Relaxed structures from a DFT study of AlI4 adsorbed on Al/Cu-terminated η2-CuAl(001) (axes b < c < a)

They can include metastable forms and reference structures, such as a clean host or a free molecule. Learned potentials proposed many of the starting structures, and made any amorphous part.

A slab (Al61Cu55I4), relaxed in rev-vdW-DF2 with the first 80 atoms held:
120
Lattice="11.861 0 0 -5.7262 10.3872 0 0 0 30" pbc="T T F"
Al 3.222 1.439 6
Cu 5.719 1.651 6.026
Al -0.295 3.516 6
Cu 2.202 3.728 6.026
Al 8.048 5.594 6
Cu -1.315 5.806 6.026
Al 4.531 7.671 6
Cu 7.028 7.883 6.026
Al 1.013 9.749 6
Cu 3.511 9.961 6.026
Al 8.217 1.863 6.053
Al 4.699 3.94 6.053
Al 1.182 6.018 6.053
Al -2.335 8.095 6.053
Al 6.008 10.173 6.053
Cu 1.074 1.818 7.314
Cu 9.417 3.895 7.314
Cu 5.9 5.973 7.314
Cu 2.382 8.05 7.314
Cu -1.135 10.128 7.314
Cu 10.333 1.429 7.399
Cu 6.815 3.507 7.399
Cu 3.298 5.584 7.399
Cu -0.219 7.662 7.399
Cu -3.737 9.739 7.399
Al 5.745 1.694 8.638
Al 2.228 3.772 8.638
Al -1.29 5.849 8.638
Al 7.054 7.926 8.638
Al 3.536 10.004 8.638
Al 2.954 0.985 8.86
Al -0.563 3.063 8.86
Al 7.78 5.14 8.86
Al 4.263 7.217 8.86
Al 0.745 9.295 8.86
Al 0.163 0.276 9.083
Al 8.507 2.353 9.083
Al 4.989 4.431 9.083
Al 1.472 6.508 9.083
Al -2.046 8.586 9.083
Cu 7.436 0.541 10.321
Cu 3.919 2.618 10.321
Cu 0.401 4.696 10.321
Cu -3.116 6.773 10.321
Cu 5.227 8.851 10.321
Cu 4.834 0.152 10.406
Cu 1.317 2.229 10.406
Cu -2.201 4.307 10.406
Cu 6.143 6.384 10.406
Cu 2.625 8.462 10.406
Al 9.552 0.107 11.668
Cu 0.189 0.319 11.694
Al 2.686 0.531 11.72
Al 6.035 2.185 11.668
Cu 8.532 2.397 11.694
Al -0.832 2.608 11.72
Al 2.517 4.262 11.668
Cu 5.015 4.474 11.694
Al 7.512 4.686 11.72
Al -1 6.34 11.668
Cu 1.497 6.551 11.694
Al 3.995 6.763 11.72
Al -4.518 8.417 11.668
Cu -2.02 8.629 11.694
Al 0.477 8.841 11.72
Cu 7.404 0.486 12.982
Cu 3.886 2.564 12.982
Cu 0.369 4.641 12.982
Cu -3.148 6.718 12.982
Cu 5.195 8.796 12.982
Cu 4.802 0.097 13.067
Cu 1.284 2.175 13.067
Cu -2.233 4.252 13.067
Cu 6.111 6.33 13.067
Cu 2.593 8.407 13.067
Al 0.214 0.362 14.305
Al 8.557 2.44 14.305
Al 5.04 4.517 14.305
Al 1.523 6.595 14.305
Al -1.995 8.672 14.305
Al -1.241 5.915 14.53
Al 7.096 7.999 14.524
Al 3.571 10.079 14.53
Al 5.783 1.737 14.553
Al 2.246 3.825 14.553
Al 2.965 1.004 14.698
Al -0.565 3.108 14.722
Al 0.787 9.315 14.722
Al 7.806 5.19 14.753
Al 4.294 7.264 14.753
Cu 10.284 1.27 16.075
Cu 4.174 3.05 16.109
Cu 6.732 3.364 16.066
Cu 3.214 5.442 16.066
Cu -2.863 7.203 16.148
Cu -0.335 7.542 16.075
Cu 5.482 9.28 16.148
Cu -3.821 9.596 16.05
Cu 7.68 0.99 16.174
Cu 0.678 5.127 16.175
Cu 3.044 1.137 17.136
Al 8.947 3.053 17.118
Al 1.872 7.232 17.118
Cu -0.435 3.193 17.193
Al 5.397 5.121 17.155
Cu 0.798 9.469 17.193
Cu 7.875 5.29 17.253
Al -1.497 5.461 17.311
Cu 4.349 7.373 17.254
Al 6.839 7.562 17.323
Al 3.297 9.635 17.31
Al 0.569 0.901 17.404
Al -1.694 9.242 17.405
Al 5.511 1.351 17.476
Al 2.041 3.4 17.475
Al 3.037 1.12 19.482
I 0.287 0.386 20.076
I 5.799 1.894 20.119
I 2.378 3.912 20.12
I -2.012 8.74 20.074

A slab (Al61Cu55I4), relaxed in rev-vdW-DF2 with the first 80 atoms held:
120
Lattice="11.861 0 0 -5.7262 10.3872 0 0 0 30" pbc="T T F"
Al 3.222 1.439 6
Cu 5.719 1.651 6.026
Al -0.295 3.516 6
Cu 2.202 3.728 6.026
Al 8.048 5.594 6
Cu -1.315 5.806 6.026
Al 4.531 7.671 6
Cu 7.028 7.883 6.026
Al 1.013 9.749 6
Cu 3.511 9.961 6.026
Al 8.217 1.863 6.053
Al 4.699 3.94 6.053
Al 1.182 6.018 6.053
Al -2.335 8.095 6.053
Al 6.008 10.173 6.053
Cu 1.074 1.818 7.314
Cu 9.417 3.895 7.314
Cu 5.9 5.973 7.314
Cu 2.382 8.05 7.314
Cu -1.135 10.128 7.314
Cu 10.333 1.429 7.399
Cu 6.815 3.507 7.399
Cu 3.298 5.584 7.399
Cu -0.219 7.662 7.399
Cu -3.737 9.739 7.399
Al 5.745 1.694 8.638
Al 2.228 3.772 8.638
Al -1.29 5.849 8.638
Al 7.054 7.926 8.638
Al 3.536 10.004 8.638
Al 2.954 0.985 8.86
Al -0.563 3.063 8.86
Al 7.78 5.14 8.86
Al 4.263 7.217 8.86
Al 0.745 9.295 8.86
Al 0.163 0.276 9.083
Al 8.507 2.353 9.083
Al 4.989 4.431 9.083
Al 1.472 6.508 9.083
Al -2.046 8.586 9.083
Cu 7.436 0.541 10.321
Cu 3.919 2.618 10.321
Cu 0.401 4.696 10.321
Cu -3.116 6.773 10.321
Cu 5.227 8.851 10.321
Cu 4.834 0.152 10.406
Cu 1.317 2.229 10.406
Cu -2.201 4.307 10.406
Cu 6.143 6.384 10.406
Cu 2.625 8.462 10.406
Al 9.552 0.107 11.668
Cu 0.189 0.319 11.694
Al 2.686 0.531 11.72
Al 6.035 2.185 11.668
Cu 8.532 2.397 11.694
Al -0.832 2.608 11.72
Al 2.517 4.262 11.668
Cu 5.015 4.474 11.694
Al 7.512 4.686 11.72
Al -1 6.34 11.668
Cu 1.497 6.551 11.694
Al 3.995 6.763 11.72
Al -4.518 8.417 11.668
Cu -2.02 8.629 11.694
Al 0.477 8.841 11.72
Cu 7.404 0.486 12.982
Cu 3.886 2.564 12.982
Cu 0.369 4.641 12.982
Cu -3.148 6.718 12.982
Cu 5.195 8.796 12.982
Cu 4.802 0.097 13.067
Cu 1.284 2.175 13.067
Cu -2.233 4.252 13.067
Cu 6.111 6.33 13.067
Cu 2.593 8.407 13.067
Al 0.214 0.362 14.305
Al 8.557 2.44 14.305
Al 5.04 4.517 14.305
Al 1.523 6.595 14.305
Al -1.995 8.672 14.305
Al 2.285 3.845 14.509
Al 7.098 7.99 14.521
Al 3.58 10.061 14.531
Al 5.774 1.735 14.588
Al -1.296 5.889 14.563
Al 2.943 1.031 14.729
Al -0.529 3.066 14.704
Al 7.779 5.19 14.734
Al 4.283 7.253 14.747
Al 0.789 9.315 14.697
Cu 0.624 5.088 16.033
Cu -0.283 7.517 15.984
Cu 7.685 0.961 16.118
Cu 10.215 1.3 16.07
Cu 4.174 3.038 16.118
Cu 6.751 3.377 16.088
Cu 3.201 5.439 16.103
Cu -3.836 9.585 16.064
Cu -2.833 7.204 16.206
Cu 5.46 9.264 16.166
Al 0.555 0.984 17.112
Al -1.606 9.312 17.102
Cu 3.02 1.137 17.205
Cu -0.495 3.216 17.179
Cu 7.917 5.269 17.225
Cu 4.296 7.337 17.248
Al 6.776 7.451 17.244
Cu 0.837 9.412 17.165
Al 1.999 3.405 17.284
Al 3.266 9.578 17.298
Al 8.885 2.975 17.42
Al 5.349 5.02 17.402
Al 1.758 7.071 17.399
Al 5.55 1.348 17.454
Al -1.437 5.508 17.487
I 0.198 6.349 19.647
Al 5.954 2.023 19.867
I 8.642 2.377 20.105
I 4.984 4.558 20.096
I 5.163 0.685 21.855
